First-principles data

Gallium at the indium position paired with a vacant indium site in bixbyite In₂O₃ [Ia3̄] (charge 0, spin 1/2, on the In site with 6 O at a mean 2.19 Å and the In site with 6 O at a mean 2.19 Å, about C1 symmetry, nucleus: In with 6 O at 2.10 to 2.47 Å, 3.33 Å from the atom with the most spin) was studied in DD-PBE0 on HSE06 geometries, where its quadrupolar coupling constant CQ of ¹¹⁵In equals 284 MHz and its net unpaired spin inside the atomic Voronoi polyhedron equals -0.001 electrons.
Tungsten at the indium position paired with a vacant zinc site in monoclinic InGaZnO₄ [P2/m] (Ga and Zn ordered in rows, charge +2, spin 1/2, on the In site with 6 O at a mean 2.19 Å, about C1 symmetry, nucleus: In with 6 O at 2.13 to 2.29 Å, 3.27 Å from the atom with the most spin) was studied in r2SCAN on HSE06 geometries (remark: not fully relaxed), where its quadrupolar coupling constant CQ of ¹¹⁵In equals 188 MHz and its net unpaired spin inside the atomic Voronoi polyhedron equals -0.002 electrons.